According to r2SCAN, AlMn2TiC2 (No. 194) has a formation energy per atom of -0.46 eV/atom. At the r2SCAN level, MgRu6Si5 (Immm) shows a CIE L* of 67, a colour parameter a* of -3, a b* (CIELAB color) of -5 and a CIELAB chroma C* of 6. According to r2SCAN, Hf2ZrIn (P4/mmm) has a 400–700 nm absorption cross section per volume of a sphere in water in the small-particle limit of 16 μm²/μm³ and a 700–1350 nm absorption cross section per volume of a sphere in water in the small-particle limit of 4.1 μm²/μm³. At the r²SCAN+rVV10 level, Pa2SrS6 (No. 162) shows an n-type DOS effective mass of 9.2 mₑ, a N_C (300 K) of 7e+20 per cm³, a CB1–CB2 separation of 0.00 eV, an effective mass of a hole (m*_h) of 2.0 mₑ, a density-of-states mass m_d* for holes of 8.0 mₑ and a valence band effective density of states N_v at room temperature of 5.7e+20 per cm³.